Computed values

Task: estimate the r2SCAN+U result for monoclinic Fe$_3$ScO$_6$ (Cm, no. 8).
Answer: maximum local magnetic moment 3.93 μB, magnetic polarization J 0.00 T and min(E$_{non}$-FM) − E$_{FM}$ -188 meV per magnetic atom